Calculated properties

Within r²SCAN+D4, IrPrBr (P-3m1) is found to have a shear modulus μ of 16 GPa and a Young's modulus E of 42 GPa.

Within HSE06+D3, ordered Mg0.25Cd0.75Se (P-43m) is found to have a calculated band gap of 2.12 eV.